Within r²SCAN, BaCu2P2 in No. 139 is found to have an unscreened Drude plasma energy of 2.40 eV, a minimum unscreened ħω_p over polarizations of 1.97 eV, a lowest bulk plasmon energy of 14.20 eV, a solar energy absorption of an opaque layer of 58 %, a daylight transmittance of a 10 nm film of 30 % and a hyperbolic bandwidth of 0.18 eV.

RhV2S6 in No. 12 was studied in r2SCAN+rVV10, where its unscreened Drude plasma energy equals 2.24 eV, its minimum unscreened ħω_p over polarizations equals 0.92 eV, its lowest bulk plasmon energy equals 7.64 eV, its solar energy absorption of an opaque layer equals 58 %, its daylight transmittance of a 10 nm film equals 34 % and its hyperbolic bandwidth equals 0.05 eV.

Within r²SCAN, TiNb6Au in Amm2 is found to have an unscreened Drude plasma energy of 5.24 eV, a minimum unscreened ħω_p over polarizations of 5.12 eV, a lowest bulk plasmon energy of 11.33 eV, a quasi-static Q_LSPR (−ε_1/ε_2) at 633 nm of 0.39, a solar energy absorption of an opaque layer of 32 % and a daylight transmittance of a 10 nm film of 19 %.

Within r²SCAN, Au7Al in No. 225 is found to have an unscreened Drude plasma energy of 7.24 eV, a quasi-static Q_LSPR (−ε_1/ε_2) at 633 nm of 1.4, a solar energy absorption of an opaque layer of 25 %, a daylight transmittance of a 10 nm film of 44 % and an average interband dielectric loss factor ε″ over the 800–2500 nm band of 29.

Within r²SCAN, La2CuGa4Al3 in P-4m2 is found to have an unscreened Drude plasma energy of 3.36 eV, a minimum unscreened ħω_p over polarizations of 2.20 eV, a lowest bulk plasmon energy of 13.58 eV, a quasi-static Q_LSPR (−ε_1/ε_2) at 633 nm of 0.04, a solar energy absorption of an opaque layer of 38 % and a daylight transmittance of a 10 nm film of 16 %.

Within r²SCAN, Hf6ZnIn5 in Cmmm is found to have an unscreened Drude plasma energy of 4.88 eV, a minimum unscreened ħω_p over polarizations of 3.69 eV, a lowest bulk plasmon energy of 14.18 eV, a solar energy absorption of an opaque layer of 46 %, a daylight transmittance of a 10 nm film of 29 % and a hyperbolic bandwidth of 0.00 eV.

MnNi2Cu in No. 123 was studied in r²SCAN, where its unscreened Drude plasma energy equals 5.56 eV, its minimum unscreened ħω_p over polarizations equals 5.38 eV, its lowest bulk plasmon energy equals 11.27 eV, its quasi-static Q_LSPR (−ε_1/ε_2) at 633 nm equals 0.23, its solar energy absorption of an opaque layer equals 38 % and its daylight transmittance of a 10 nm film equals 18 %.

Within r²SCAN, BaIn3Sn in No. 44 is found to have an unscreened Drude plasma energy of 4.46 eV, a minimum unscreened ħω_p over polarizations of 1.76 eV, a lowest bulk plasmon energy of 10.61 eV, a quasi-static Q_LSPR (−ε_1/ε_2) at 633 nm of 0.02, a solar energy absorption of an opaque layer of 38 % and a daylight transmittance of a 10 nm film of 17 %.

BaScSb in No. 139 was studied in r2SCAN+rVV10, where its unscreened Drude plasma energy equals 1.76 eV, its minimum unscreened ħω_p over polarizations equals 0.76 eV, its lowest bulk plasmon energy equals 10.99 eV, its solar energy absorption of an opaque layer equals 65 %, its daylight transmittance of a 10 nm film equals 40 % and its hyperbolic bandwidth equals 0.00 eV.

Nb2Co3Ge in P63/mmc was studied in r²SCAN, where its unscreened Drude plasma energy equals 3.07 eV, its minimum unscreened ħω_p over polarizations equals 2.46 eV, its lowest bulk plasmon energy equals 20.27 eV, its quasi-static Q_LSPR (−ε_1/ε_2) at 633 nm equals 0.02, its solar energy absorption of an opaque layer equals 40 % and its daylight transmittance of a 10 nm film equals 19 %.

Within r2SCAN+rVV10, La2SnN in No. 66 is found to have an unscreened Drude plasma energy of 2.94 eV, a minimum unscreened ħω_p over polarizations of 1.76 eV, a lowest bulk plasmon energy of 12.33 eV, a solar energy absorption of an opaque layer of 53 %, a daylight transmittance of a 10 nm film of 45 % and a hyperbolic bandwidth of 0.14 eV.

Within r²SCAN, Co2AsTe in No. 187 is found to have an unscreened Drude plasma energy of 4.33 eV, a minimum unscreened ħω_p over polarizations of 4.19 eV, a lowest bulk plasmon energy of 19.87 eV, a quasi-static Q_LSPR (−ε_1/ε_2) at 633 nm of 0.32, a solar energy absorption of an opaque layer of 39 % and a daylight transmittance of a 10 nm film of 30 %.

HfNiP in P-6m2 was studied in r²SCAN, where its unscreened Drude plasma energy equals 4.65 eV, its minimum unscreened ħω_p over polarizations equals 4.57 eV, its lowest bulk plasmon energy equals 20.60 eV, its solar energy absorption of an opaque layer equals 53 %, its daylight transmittance of a 10 nm film equals 35 % and its hyperbolic bandwidth equals 0.00 eV.

Y2Ga3 in No. 43 was studied in r²SCAN, where its unscreened Drude plasma energy equals 2.86 eV, its minimum unscreened ħω_p over polarizations equals 2.16 eV, its lowest bulk plasmon energy equals 13.96 eV, its quasi-static Q_LSPR (−ε_1/ε_2) at 633 nm equals 0.05, its solar energy absorption of an opaque layer equals 43 % and its daylight transmittance of a 10 nm film equals 24 %.

Within r²SCAN, Ta2IrGa3 in No. 194 is found to have an unscreened Drude plasma energy of 3.24 eV, a minimum unscreened ħω_p over polarizations of 2.96 eV, a lowest bulk plasmon energy of 20.04 eV, a solar energy absorption of an opaque layer of 46 %, a daylight transmittance of a 10 nm film of 26 % and a hyperbolic bandwidth of 0.00 eV.

HfNi4P2 in No. 136 was studied in r²SCAN, where its unscreened Drude plasma energy equals 3.43 eV, its minimum unscreened ħω_p over polarizations equals 3.32 eV, its quasi-static Q_LSPR (−ε_1/ε_2) at 633 nm equals 0.18, its solar energy absorption of an opaque layer equals 44 %, its daylight transmittance of a 10 nm film equals 37 % and its average interband dielectric loss factor ε″ over the 800–2500 nm band equals 40.

Within r²SCAN, Sr2RhPt in Amm2 is found to have an unscreened Drude plasma energy of 3.15 eV, a minimum unscreened ħω_p over polarizations of 2.22 eV, a lowest bulk plasmon energy of 6.60 eV, a solar energy absorption of an opaque layer of 57 %, a daylight transmittance of a 10 nm film of 35 % and a hyperbolic bandwidth of 0.00 eV.

Within r²SCAN, Sr2MgPt7P3 in No. 119 is found to have an unscreened Drude plasma energy of 2.45 eV, a minimum unscreened ħω_p over polarizations of 1.27 eV, a lowest bulk plasmon energy of 15.54 eV, a quasi-static Q_LSPR (−ε_1/ε_2) at 633 nm of 0.23, a solar energy absorption of an opaque layer of 42 % and a daylight transmittance of a 10 nm film of 29 %.

Hf2Ni2Pd2InAl in No. 115 was studied in r²SCAN, where its unscreened Drude plasma energy equals 4.34 eV, its lowest bulk plasmon energy equals 13.99 eV, its solar energy absorption of an opaque layer equals 45 %, its daylight transmittance of a 10 nm film equals 37 %, its hyperbolic bandwidth equals 0.00 eV and its average interband dielectric loss factor ε″ over the 800–2500 nm band equals 32.

Within r²SCAN, Nb4AgGaC2 in No. 187 is found to have an unscreened Drude plasma energy of 3.56 eV, a minimum unscreened ħω_p over polarizations of 1.81 eV, a lowest bulk plasmon energy of 17.88 eV, a solar energy absorption of an opaque layer of 44 %, a daylight transmittance of a 10 nm film of 27 % and a hyperbolic bandwidth of 0.00 eV.

NbAgAu2 in P4/mmm was studied in r²SCAN, where its unscreened Drude plasma energy equals 6.29 eV, its minimum unscreened ħω_p over polarizations equals 4.79 eV, its lowest bulk plasmon energy equals 11.24 eV, its quasi-static Q_LSPR (−ε_1/ε_2) at 633 nm equals 0.59, its solar energy absorption of an opaque layer equals 32 % and its daylight transmittance of a 10 nm film equals 29 %.

Sc3BC3 in Cmcm was studied in r²SCAN, where its unscreened Drude plasma energy equals 1.98 eV, its minimum unscreened ħω_p over polarizations equals 1.93 eV, its lowest bulk plasmon energy equals 12.70 eV, its solar energy absorption of an opaque layer equals 64 %, its daylight transmittance of a 10 nm film equals 44 % and its hyperbolic bandwidth equals 0.00 eV.

Tm2Au2In in No. 127 was studied in r²SCAN, where its unscreened Drude plasma energy equals 4.24 eV, its minimum unscreened ħω_p over polarizations equals 3.18 eV, its quasi-static Q_LSPR (−ε_1/ε_2) at 633 nm equals 0.59, its solar energy absorption of an opaque layer equals 36 %, its daylight transmittance of a 10 nm film equals 36 % and its average interband dielectric loss factor ε″ over the 800–2500 nm band equals 40.

Within r²SCAN, Y2Ga2Al3 in No. 12 is found to have an unscreened Drude plasma energy of 3.71 eV, a minimum unscreened ħω_p over polarizations of 3.01 eV, a lowest bulk plasmon energy of 14.42 eV, a solar energy absorption of an opaque layer of 40 %, a daylight transmittance of a 10 nm film of 18 % and a hyperbolic bandwidth of 0.00 eV.